formula; space group; case; method; result
hcp iridium; -; (112̄0)-plane biaxial strain: +1.5%; MEAM (force field); "elastic strain energy 14.70 meV/atom; half-trace of the in-plane stress tensor (compression negative) 10.84 GPa"
SnSb₂Te₄; -; two-dimensional crystal, ε_biax = -1% in plane; HSE06@PBE; electron affinity 3.82 eV
ordered InP₀.₅As₀.₅; R3m, no. 160; (0001)-plane biaxial strain: -1.5%; PBEsol; mean atomic volume 26.2 Å^3/atom
NiAl6; I4/mmm; -; PBEsol; calculated band gap 0.00 eV